Within DFT-PBE, orthorhombic lithium manganese oxide Li<sub>3</sub>MnO<sub>4</sub> (Pmn2<sub>1</sub>) is found to have a magnetic moment of 0.00 μB per atom. tetragonal AlSbTe (I-4m2) was studied in the Bethe-Salpeter equation (on r2SCAN's bands), where its E<sub>b</sub>^BSE (lowest singlet exciton) equals 0.527 eV, its splitting between the lowest singlet and the first non-dark singlet equals 0.000 meV and its ΔE<sub>ST</sub> equals 291.9 meV. Within DFT-r2SCAN, monoclinic AgSO<sub>4</sub> (C2/c) is found to have a ρ<sub>calc</sub> of 4.18 g/cc, a formation energy with respect to competing phases of 44 meV/atom and an E<sub>coh</sub> of 3.83 eV atom⁻¹. kesterite ZnCu<sub>2</sub>SiTe<sub>4</sub> was studied in HSEsol, where its magnetic moment equals 0.00 μB per atom. hexagonal Zr-Ni-Pt-Al compound Zr<sub>3</sub>Ni<sub>2</sub>PtAl<sub>3</sub> (P-62m) was studied in DFT-r2SCAN, where its shear modulus equals 52 GPa and its elastic modulus equals 141 GPa. rhombohedral zirconium aluminum carbide Zr<sub>3</sub>Al<sub>4</sub>C<sub>6</sub> (R-3m) was studied in DFT-r2SCAN, where its calculated band gap equals 0.00 eV. YRuB3 (Cmcm) (no spin) was studied in DFT-PBE, where its calculated band gap equals 0.00 eV. Within r2SCAN+rVV10, tetragonal iridium vanadium oxide IrVO<sub>4</sub> (P-42<sub>1</sub>m) is found to have a heat of formation of -1.82 eV atom⁻¹. Within r2SCAN+U, Mg2NiCo2O5 (Immm) is found to have a site magnetic moment (max.) of 2.58 μB, a μ<sub>0M</sub> of 0.00 T and a ferromagnetic stabilization energy relative to the lowest competing magnetic order of -76 meV per magnetic atom. Within DFT-r2SCAN, tetragonal magnesium chromium silicide MgCrSi<sub>2</sub> (P4/mmm) is found to have a magnetic moment of 0.00 μB per atom. hexagonal Cu<sub>3</sub>Mn<sub>3</sub>GeAs<sub>2</sub> (P-62m) was studied in DFT-r2SCAN, where its site magnetic moment (max.) equals 4.06 μB, its μ<sub>0M</sub> equals 0.00 T, its absolute value of the spin polarization at E<sub>F</sub> equals 0.0 % and its ferromagnetic stabilization energy relative to the lowest competing magnetic order equals -150 meV per magnetic atom. Within DFT-HSE06, Be3(SO4)2Cl2 (C2221) is found to have a calculated smallest valence-to-conduction band separation at the same k-point of 7.82 eV, a ρ<sub>calc</sub> of 1.74 g/cc and a formation energy with respect to competing phases of 9 meV/atom. CaTiN2 (P4/nmm) was studied in DFT-HSE06, where its heat of formation equals -1.50 eV atom⁻¹. Within r2SCANh, tetragonal Bi<sub>2</sub>Lu<sub>2</sub>O<sub>5</sub>Br<sub>2</sub> (P-4m2) is found to have a calculated band gap of 2.85 eV. cubic RuK<sub>2</sub>SbO<sub>6</sub> (P23) was studied in DFT-r2SCAN, where its heat of formation equals -1.58 eV atom⁻¹. orthorhombic yttrium sulfide Y<sub>2</sub>S<sub>3</sub> (Pnma) was studied in r2SCAN+rVV10, where its shear modulus equals 47 GPa and its elastic modulus equals 119 GPa.